First-principles data

crystal  symmetry  system  functional  remark  result
YScGaN3  P3m1  -1.5% biaxial strain in the (0001) plane  PET-OMat-S+D3(BJ) (machine-learned potential)  -  volume 11.4 Å³ per atom
GaB3N3As  No. 8  at a pressure of 2 GPa  rev-vdW-DF2  doubtful: the gap is so narrow that the bands may be inverted  electron effective mass 0.74 electron masses